Formula & Symmetry & Method & Result \\
\hline
C$_{12}$H$_{8}$N$_{2}$O$_{4}$S$_{3}$ & P2$_{1}$2$_{1}$2, orthorhombic & r²SCAN+rVV10 & hole mass parallel to the c-axis 5.4 m_e; hole effective mass along the a axis 14 m_e; hole effective mass along the b axis 15 m_e \\
CsTl2NbBr8 & P2/m & r²SCAN+rVV10 & effective mass of holes at 2° to the c-axis 0.51 m_e; hole effective mass along the b axis 0.75 m_e; m$_{h}$ at 2° to the (100) plane normal 20 m_e \\
ScSrF$_{5}$ & Immm, orthorhombic & r2SCAN & hole effective mass along the a axis 9.7 m_e; hole mass parallel to the c-axis 11 m_e; hole effective mass along the b axis 16 m_e \\
Tl$_{2}$Na$_{2}$OBr$_{2}$ & I4/mmm, tetragonal & r²SCAN+rVV10 & m$_{h}$* (ab plane) 14 m_e; hole mass parallel to the c-axis 2.0 m_e \\
Cr$_{2}$Sr$_{5}$N$_{6}$ & C2/c, monoclinic & r2SCAN & hole effective mass along the b axis 2.3 m_e; effective mass of holes at 3° to the a-axis 3.0 m_e; hole effective mass at 3° from the c* axis 16 m_e \\
RbLiZn2O3 & P42/mnm & r2SCAN & m$_{h}$* (ab plane) 3.4 m_e; hole mass parallel to the c-axis 5.2 m_e \\
C$_{14}$H$_{8}$Mn$_{2}$MoN$_{12}$ & P$\bar{1}$, triclinic & r²SCAN+rVV10 & hole mass parallel to the c-axis 3.8 m_e \\
SnIn$_{2}$I$_{2}$Cl$_{2}$ & Immm, orthorhombic & r²SCAN+rVV10 & hole mass parallel to the c-axis 0.42 m_e; hole effective mass along the a axis 0.57 m_e; hole effective mass along the b axis 1.4 m_e \\
ZnCa$_{2}$O$_{2}$Br$_{2}$ & I4/mmm, tetragonal & r²SCAN+rVV10 & m$_{h}$* (ab plane) 0.48 m_e \\
VMn$_{2}$O$_{9}$ & P2$_{1}$, monoclinic & r²SCAN+U+rVV10 & hole effective mass along the a axis 1.8 m_e; hole effective mass along the b axis 46 m_e \\
UBa$_{2}$CsO$_{5}$ & Immm, orthorhombic & r²SCAN+U & hole effective mass along the b axis 40 m_e \\
BaLiSbCl$_{6}$ & P312, trigonal & r²SCAN+rVV10 & m$_{h}$* (ab plane) 10 m_e; hole mass parallel to the c-axis 2.9 m_e \\
Cu$_{2}$BrCl & I$\bar{4}$2d, tetragonal & r2SCAN & m$_{h}$* (ab plane) 1.6 m_e; hole mass parallel to the c-axis 1.5 m_e \\
NH$_{4}$PbI$_{3}$ & Pnma, orthorhombic & r²SCAN+rVV10 & hole effective mass along the b axis 1.2 m_e; hole mass parallel to the c-axis 1.3 m_e; hole effective mass along the a axis 1.3 m_e \\
Ge4As2Te7 & R-3m & r²SCAN+rVV10 & m$_{h}$* (ab plane) 0.087 m_e; hole mass parallel to the c-axis 3.7 m_e \\
Na4PbSi2S6 & C2 & r2SCAN & hole effective mass at 9° from the c* axis 0.53 m_e; effective mass of holes at 9° to the a-axis 2.3 m_e; hole effective mass along the b axis 2.4 m_e \\
TiInCs$_{2}$Br$_{6}$ & C2/m, monoclinic & r²SCAN+U+rVV10 & out-of-plane hole effective mass (⊥ ab) 0.97 m_e; hole effective mass along the a axis 2.4 m_e; hole effective mass along the b axis 2.7 m_e \\
Rb2CdSiTe4 & I-42m & r²SCAN+rVV10 & m$_{h}$* (ab plane) 0.88 m_e; hole mass parallel to the c-axis 1.0 m_e \\
MgRbCsBr$_{4}$ & P2$_{1}$/m, monoclinic & r²SCAN+rVV10 & hole effective mass along the b axis 0.55 m_e; out-of-plane hole effective mass (⊥ ab) 43 m_e \\
Sn$_{2}$Rb$_{2}$SbAs & P3m1, trigonal & r²SCAN+rVV10 & m$_{h}$* (ab plane) 0.81 m_e; hole mass parallel to the c-axis 0.17 m_e \\
TcKBrCl$_{6}$ & C2, monoclinic & r²SCAN+rVV10 & m$_{h}$* at 13° from [10$\bar{1}$] 9.7 m_e; m$_{h}$* at 4° from [101] 41 m_e \\
TeSe$_{2}$ & C2, monoclinic & r²SCAN+rVV10 & hole effective mass at 7° from the c* axis 0.21 m_e; hole effective mass along the b axis 0.39 m_e; effective mass of holes at 7° to the a-axis 0.47 m_e \\
RhCoRbCl$_{6}$ & C2, monoclinic & r²SCAN+U+rVV10 & effective mass of holes at 6° to the a-axis 4.5 m_e; hole effective mass along the b axis 6.5 m_e; hole effective mass at 6° from the c* axis 12 m_e \\
CeAgCsBr$_{6}$ & P$\bar{3}$1c, trigonal & r²SCAN+rVV10 & m$_{h}$* (ab plane) 11 m_e; hole mass parallel to the c-axis 28 m_e \\